Simulation summary

Within vdW-DF2, ZrAg5 [P4/mmm] is found to have a calculated band gap of 0.00 eV. Al3Ti [Pm-3m, no. 221] (at 12 GPa) was studied in EAM (force field) (remark: without LO-TO splitting), where its top optical phonon equals 350 cm-1. Within DFT (PBEsol), AlNbZr [I4/mmm, no. 139] is found to have a density of states within about 0.4 eV of the Fermi level of 0.824 states/eV per atom and a highest zone-centre vibration of the computed cell of 337.8 cm⁻¹. SnInIr2 [P4/mmm, no. 123] was studied in HSE06 hybrid DFT, where its lowest optical phonon at the zone centre (negative if imaginary) equals 65.38 cm⁻¹. BaYNO [P4/mmm] was studied in DFT-LDA, where its lowest optical phonon at the zone centre (negative if imaginary) equals -333.6 cm⁻¹. Within MACE-MPA-0 (machine-learned potential), AlNi2Y [P63/mmc, no. 194] is found to have a volume of 16.9 Å³/atom. RbCsO2 [Imm2, no. 44] was studied in mBJ, where its mean electron mass equals 0.83 m_e. Ca2C4N4SeS3 [P1] was studied in BLYP, where its calculated band gap equals 3.39 eV. ZnSr2SbAs [Cmc21, no. 36] was studied in r2SCAN+D4, where its volume equals 29.8 Å³/atom. Within HSE06 hybrid DFT, SnRh3CaGe [P-6m2, no. 187] is found to have a volume of 18.4 Å³/atom. Ga3BP3Sb [Amm2] was studied in HSEsol+SOC, where its calculated band gap equals 1.37 eV. InAgSe2 [Pmn21, no. 31] was studied in r2SCAN meta-GGA, where its density equals 5.565 g/cm³, its mean distance to the nearest neighbour equals 2.569 Å, its lattice constant a equals 4.332 Å, its lattice constant b equals 8.638 Å, its lattice constant c equals 6.071 Å and its mean distance from Se to its 4 nearest neighbours equals 2.644 Å. Measurements on InAgSe2 (chalcopyrite, I-42d) find a density of 5.8 g/cm³.